DFT results

Crystal & Case & Theory & Remark & Result \\
\hline
OH-terminated m-HfO$_2$(-111) (terminal OH: 2.3 nm⁻², bridging OH: 2.3 nm⁻²) & C atom (in C12H15HfO; bonded to 3 H and C; one of 2 alike) of the adsorbed product of the step O-Hf(MeCp)2(OMe)* + H2O → O-Hf(MeCp)2(OH)* + MeOH (earlier: Hf(MeCp)2Me(OMe) binds at O-H and loses Me as CH4), adsorbed at a surface density of 0.76 × 10¹⁴ per cm² & PBEsol ΔSCF on r2SCAN+rVV10 geometries & its lab check passed, but had no case like this; the product may have lower forms & BE(C 1s) relative to E$_{vac}$ of the surface prior to adsorption (single-line experimental calibration) 290.27 eV \\
surface reaction CH$_3$C(C)CH_ads → CH$_3$CC_ads + CH_ads at the Al/Sc-terminated (111) surface of Al$_3$Sc & - & optB88-vdW//rev-vdW-DF2 & the same calculation in rev-vdW-DF2 missed its lab check & intrinsic activation energy of the surface step, from the adsorbed reactant 1.22 eV \\